Calculations on the band of the bend of OH bonded to Si (mixed with the Si-O stretch of OH bonded to Si; the 3rd highest in wavenumber of 3 such; one mode per cell) at the reacting site after the step O-H* + SiMe3(NC4H8) → O-SiMe2(NC4H8)* + CH4 on amorphous SiO2 with 4.1 OH/nm² (simulation cell of 1.5 nm²) with r2SCAN+rVV10 (remark: not checked against measurements; one small patch, and a learned potential made the glass; the product may have lower forms) yield an integrated IR absorption intensity per cell, polarised along the surface normal of 2.3 km/mol.